gaseous SeH(OSiMe3), name: hydrido(trimethylsiloxo)selenium / ωB97M-V//ωB97X-D3(BJ) (remark: not checked against measurements; spin-contaminated) / anion vertical detachment energy: 2.91 eV